MgN2Sn [R-3m, No. 166] by r²SCAN+rVV10 => volume 11.1 Å³/atom
GaNi6Sc2 [C2/m, No. 12] by Meep, on r²SCAN => wire-grid extinction ratio at 193 nm 11.3 dB, wire-grid transmittance at 193 nm 25 %
Pd5BH4 [R-3m] by r²SCAN => logarithmic mean energy of the phonons that couple 22.1 meV, London penetration depth without defects in r2SCAN 42 nm, coherence length without defects in r2SCAN 559 nm, spread of the superconducting gap over the Fermi surface in r2SCAN 71 %, product of λ and the phonons' mean square energy in r2SCAN 1770 meV²
In4SeS3 [P63/mmc], wavelength: 405, thickness: 500, diameter: 20, bias: 1.2, gap: HSE06, bands: semilocal by AMSET (on r²SCAN's bands) => mobility of electrons in the photodiode 414.1 cm²/(V s), mobility of holes in the photodiode 77.2 cm²/(V s)
MgPtF6 [R-3] by Boltzmann equation in r²SCAN => share of the lattice thermal conductivity that is tunnelling between modes at 300 K by the Boltzmann equation in r2SCAN 2.86 %, ratio of the best direction's lattice thermal conductivity to the worst's at 300 K by the Boltzmann equation in r2SCAN 1.39, lattice thermal conductivity in its worst direction at 300 K by the Boltzmann equation in r2SCAN 9.12 W/(m K), mean width of the phonons, as a share of their frequency, at 300 K by the Boltzmann equation in r2SCAN 2.01 %, mean lattice thermal conductivity in r2SCAN at 300 K 10.3 W/(m K)
Ag2O3Pd [P6_3cm, No. 185] by strained cells' stresses (r²SCAN) => longitudinal modulus, as AMSET was given it 148 GPa
As5In7S3 [Cm, No. 8] by r²SCAN+rVV10 => shear modulus 18 GPa, Young's modulus 47 GPa
HfMoO11SrV2 [Cc, No. 9] by r²SCAN => density 4.47 g/cm³, energy above competing phases 44 meV/atom, cohesive energy 6.22 eV/atom
K6Ni3P4Sb2 [Cmcm, No. 63] by a fit to the RPA's screening (on r²SCAN's bands) => inverse range of the screening 1.12 Å⁻¹
Ge2N8Ti5 [R-3m, No. 166] by r²SCAN => shear modulus 94 GPa, Young's modulus 226 GPa
Ru2Zr (10-10) [P6_3/mmc, No. 194] by r²SCAN => surface energy 2.64 J/m2
NiO3Ra [Pnma, No. 62] by r²SCAN+U => largest atomic moment 1.37 μB, magnetisation 0.00 T, lead of parallel spins over the best other order -39 meV per magnetic atom
O8Sn3Zr [Pmn2_1, No. 31] by r²SCAN => electronic permittivity by r2SCAN 4.24
B2P2O7F2 [P1] by r²SCAN => net moment 0.00 μB/atom
AlS [P6_3/mmc, No. 194] by HSE => calculated band gap 2.32 eV
Rb4Cu3MgF12 [Im-3] by HSE => calculated band gap 4.12 eV